LiCrSe2 [R-3m], (11-20) facet, film thickness 11.0 Å
functional: r²SCAN
ionization potential: 5.10 eV

LiInSe2 (lithium indium selenide) [R-3m], (11-20) facet, film thickness 11.7 Å
functional: r²SCAN
ionization potential: 5.66 eV

InSbSnS [R3m], (11-20) facet, film thickness 9.5 Å
functional: HLE16
ionization potential: 5.67 eV

Sr2ZnPBi [P21/m], (010) facet, film thickness 8.9 Å
functional: HISS+SOC
ionization potential: 4.23 eV